compound & case & theory & remark & reverse barrier [eV] \\
\hline
clean silicon (100) surface with buckled Si-Si dimers and p(2×2) periodicity & etch step COF2(g) → COF (on 2 Si) + F (on 1 Si) (COF2 breaking its C-F bond), 1.18 nm² surface cell & HSE06-D3(BJ)//r²SCAN+rVV10 & not checked against measurements; the path starts from an adduct; the saddle covers only a later part of the step; the saddle covers only part of the step & 2.00 \\